First-principles data

amorphous InGaZnO$_4$ generated with a cooling rate of 270 K/ps, Zn atom (bonded to 4 O; to 5 O without the defect; 3.00 Å from the defect) at interstitial H (charge -1; as H on metal; nearest metals Zn at 1.6 Å, In at 1.8 Å, Zn at 3.0 Å, Ga at 3.2 Å and In at 3.3 Å) by HSE06 on r²SCAN geometries (remark: such values missed their lab check; a learned potential made the glass; usually not the lowest form at this charge; includes a lasting rearrangement of the glass) -> ⁶⁷Zn quadrupole coupling constant (C_Q) 35.8 MHz